First-principles data

[DFT-r2SCAN] amorphous InGaZnO4, O atom (neighbours Ga at 1.87 Å (which has 5 O), Zn at 2.03 Å (4 O), In at 2.13 Å (5 O); 3.3 Å from the defect) at an O vacancy (charge +1; the missing O was bonded to 3 In and 1 Zn; nearest metals In at 2.1 Å, In at 2.3 Å, In at 2.4 Å, Zn at 2.4 Å and Zn at 3.0 Å) (remark: not checked against measurements; a learned potential made the glass; it may ionize in a larger cell; this form is never the stable one in HSE06): ¹⁷O isotropic hyperfine coupling constant = -41.4 MHz, ¹⁷O HFC tensor principal value of least magnitude = -30.5 MHz, ¹⁷O HFC tensor principal value of intermediate magnitude = -30.8 MHz, largest-magnitude principal component of the oxygen-17 hyperfine interaction = -63.0 MHz